With r2SCAN, we obtain for the (012) surface plane of NiMn2 (space group #62) a surface energy of 2.0 J m-2.